Calculated properties

- amorphous Zn2SiO4 with one added La atom, Fermi level at the middle of the band gap: PBEsol on r2SCAN geometries (remark: not checked against measurements; a learned potential made the glass) minimum-energy charge state q 3 e
- hydroxylated (-111) surface of monoclinic HfO2 with 2.3 terminal OH/nm² and 2.3 bridging OH/nm², band of the skeletal bend at Mo bonded to five F and two O (mixed with the skeletal bend at Hf bonded to F and six O; the higher in wavenumber of 2 such; one mode per cell) at the reacting site after the step O-H* + MoF6 → O-MoF5* + HF, in-plane cell area of 1.3 nm²: PBEsol (remark: not checked against measurements; other bonds also changed, which the equation doesn't show; the product may have lower forms; less sure, as it couples to atoms that were held) IR intensity per cell with the field normal to the surface 7.4 km/mol
- a-In-Ga-O (cation ratio In:Ga = 3:1), O atom (bonded to 2 In and 1 Ga at 1.87 to 2.11 Å), pristine structure from quench run 6: HSE06 on r2SCAN geometries (remark: such values missed their lab check; a learned potential made the glass) C_Q(¹⁷O) 3.70 MHz
- initially bare Al(111), then modified (added F: 21.8 per nm²), recoil ejection of F from the surface, kick along the outward normal to the F atom, which has 2 F-Al bonds to the surface and is outermost, 0.83 nm² cell at 0 K, one trajectory after a recoil of 9.782 eV: r2SCAN molecular dynamics (remark: the fragment may still share charge with the slab where its flight was stopped) sphere-integrated magnetic moment on the F after 5.53 fs 0.00 μ_B, sphere-integrated magnetic moment on the F after 11.71 fs 0.00 μ_B, sphere-integrated magnetic moment on the F after 17.67 fs 0.00 μ_B, sphere-integrated magnetic moment on the F after 26.07 fs 0.00 μ_B, sphere-integrated magnetic moment on the F after 36.06 fs 0.00 μ_B, sphere-integrated magnetic moment on the F after 45.71 fs 0.00 μ_B